A Fe substitutional on Ni in Ni2TlS2 [I4/mmm] (sublattice concentration 1/10) was studied in PBEsol, where its density of states within about 0.4 eV of the Fermi level equals 0.883 states/eV per atom, its spin polarisation near the Fermi level equals 3.03 %, its net spin moment of the cell equals 1.846 μB and its largest spin moment on one atom equals 1.919 μB.
ordered CdTe0.5S0.5 [P4/mmm] was studied in PBE, where its density of states within about 0.4 eV of the Fermi level equals 0.225 states/eV per atom.
A neutral missing Si atom (next to 2 Ge, 3 Si and 5 W) in W2MoGe2Si4 [Cm] (27-atom supercell) was studied in PBE, where its density of states within about 0.4 eV of the Fermi level equals 0.351 states/eV per atom.
Within PBEsol, a neutral W vacancy in WP [P-6m2] (36-atom cell) is found to have a density of states within about 0.4 eV of the Fermi level of 0.390 states/eV per atom.